Computed values

crystal	symmetry	theory	result
tetragonal Sr3FeTiO7	No. 107	r2SCAN+U	absorptive part of the interband relative permittivity at 0.5 eV 1.9; absorptive part of the interband relative permittivity at 0.75 eV 1.0; absorptive part of the interband relative permittivity at 1 eV 0.92; absorptive part of the interband relative permittivity at 1.25 eV 0.65; absorptive part of the interband relative permittivity at 1.5 eV 1.4; absorptive part of the interband relative permittivity at 2 eV 1.4
tetragonal Ca2MgIn2	No. 127	r2SCAN meta-GGA	5s-projected electron count per In site in the occupied bands 1.5; centroid of the occupied In 5s PDOS (E_F = 0) -5.34 eV; 5p-projected electron count per In site in the occupied bands 3.1; centroid of the occupied In 5p PDOS (E_F = 0) -1.56 eV